First-principles data

Cu2 In3 La3 (P-62m) was studied in DFT-r2SCAN, where its mean La Bader volume equals 24.3 Å³, its mean Cu Bader volume equals 21.9 Å³ and its mean In Bader volume equals 31.0 Å³.
Ce2 Cl1 H2 P1 (P-3m1) was studied in DFT-r2SCAN, where its mean Ce Bader volume equals 20.0 Å³, its mean P Bader volume equals 27.1 Å³, its mean H Bader volume equals 8.4 Å³ and its mean Cl Bader volume equals 26.1 Å³.
O2 S1 Sb2 (P2_1/m) was studied in r2SCAN+rVV10, where its mean Sb Bader volume equals 23.4 Å³, its mean O Bader volume equals 14.6 Å³ and its mean S Bader volume equals 29.4 Å³.
Within r2SCAN+rVV10, C10H10Br4Cl2CuN2 (C2/c) is found to have a mean N Bader volume of 13.9 Å³, a mean H Bader volume of 5.2 Å³, a mean Cu Bader volume of 13.9 Å³, a mean C Bader volume of 10.5 Å³, a mean Br Bader volume of 39.9 Å³ and a mean Cl Bader volume of 29.0 Å³.
Bi3 Sb1 (Pmm2) was studied in r2SCAN+rVV10, where its mean Bi Bader volume equals 34.0 Å³ and its mean Sb Bader volume equals 35.1 Å³.
Within DFT-r2SCAN, Si2 V5 W1 (P-4m2) is found to have a mean V Bader volume of 10.8 Å³, a mean W Bader volume of 17.7 Å³ and a mean Si Bader volume of 16.6 Å³.
Within r2SCAN+U, Li7 O6 Pu1 (R3) is found to have a mean Li Bader volume of 3.0 Å³, a mean Pu Bader volume of 14.8 Å³ and a mean O Bader volume of 17.4 Å³.
antiperovskite Fe3SnN was studied in DFT-r2SCAN, where its mean Fe Bader volume equals 10.8 Å³, its mean Sn Bader volume equals 18.6 Å³ and its mean N Bader volume equals 8.8 Å³.
Within DFT-r2SCAN, Cs2PdIrO6 (P-3m1) is found to have a mean Cs Bader volume of 35.2 Å³, a mean Pd Bader volume of 11.7 Å³, a mean Ir Bader volume of 11.0 Å³ and a mean O Bader volume of 15.4 Å³.
La2Au4GeSi3 (P-4m2) was studied in DFT-r2SCAN, where its mean La Bader volume equals 21.6 Å³, its mean Au Bader volume equals 23.5 Å³, its mean Ge Bader volume equals 16.9 Å³ and its mean Si Bader volume equals 15.6 Å³.
Within DFT-r2SCAN, Al1 Ti2 (Pnma) is found to have a mean Ti Bader volume of 14.3 Å³ and a mean Al Bader volume of 21.3 Å³.
Ti2TaPd (P4/mmm) was studied in DFT-r2SCAN, where its mean Ti Bader volume equals 11.1 Å³, its mean Ta Bader volume equals 21.9 Å³ and its mean Pd Bader volume equals 21.5 Å³.
Within DFT-r2SCAN, La1 N4 Sr2 Ta1 (Pmn2_1) is found to have a mean Sr Bader volume of 19.3 Å³, a mean La Bader volume of 22.9 Å³, a mean Ta Bader volume of 13.2 Å³ and a mean N Bader volume of 20.4 Å³.
Ge2 Pt7 Y1 (I4/mmm) was studied in DFT-r2SCAN, where its mean Y Bader volume equals 12.2 Å³, its mean Pt Bader volume equals 19.2 Å³ and its mean Ge Bader volume equals 10.9 Å³.
Sn1 Ti3 (Pm-3n) was studied in DFT-r2SCAN, where its mean Ti Bader volume equals 14.7 Å³ and its mean Sn Bader volume equals 29.0 Å³.
Na2Ge2S5 (Cmcm) was studied in DFT-r2SCAN, where its mean Na Bader volume equals 11.0 Å³, its mean Ge Bader volume equals 12.7 Å³ and its mean S Bader volume equals 34.6 Å³.